{"formula": "a Ge dangling bond (backed by two Si and one Ge) with added NH2 near the interface of SiO2 on relaxed Si0.5Ge0.5(001)", "case": "0.9 Å into the Si0.5Ge0.5 from interface 1", "xc": "r2SCAN", "remark": "one site in one model; one charge is only metastable; a lower structure may be missing; the passivant also bonds to other atoms; its rebonding leaves an atom further out short of a bond; the same calculation in HSE06 missed its lab check", "ε(+2/+1) − E_VBM, Si0.5Ge0.5 [eV]": -0.27, "ε(+1/0) − E_VBM, Si0.5Ge0.5 [eV]": -0.26}